Simulation summary

Formula; Symmetry; System; Theory; Result
(110) Fe3CoPt4 surface; P4/mmm; 9.5-Å-thick slab; WC; work function 4.71 eV
La4Ni3O8; Fmmm; iridium on the nickel site (Ir_Ni) (site 1 of 2), site fraction 1/6; r2SCAN+rVV10; "density of states within about 0.4 eV of the Fermi level 0.281 states/eV per atom; spin polarisation near the Fermi level -47.33 %; net spin moment of the cell 4.087 μB; largest spin moment on one atom 1.082 μB"